DFT results

## pristine bixbyite-type Y₂O₃(111), surface Y atom (bonded to 5 O, and to F of the adsorbate; 0.9 Å below the adsorbate-free surface's top heavy atom; one of 2 alike) beside reacted MoF6 (split into F5Mo (on O and Y) and F (on Y)), at a coverage of 0.52/nm²
r2SCAN on r2SCAN+rVV10 geometries results
remark: other products may be lower
Bader atomic charge q(Y) in the electronic ground state: 2.24 e
Bader atomic charge q(Y) in the core-hole final state, hole charge counted: 2.55 e
range (max − min) of Y 3d5/2 shifts over like atoms in the initial-state approximation: 0.24 eV